According to r2SCAN meta-GGA, P at the Σ11 (332)[1-10] symmetric tilt grain boundary in bcc Mo (1.07 solute atoms per nm²) (remark: this method missed its lab check) has a strongest-binding-site segregation energy, relative to the most stable site in bulk Mo (negative if bound) of -1.43 eV.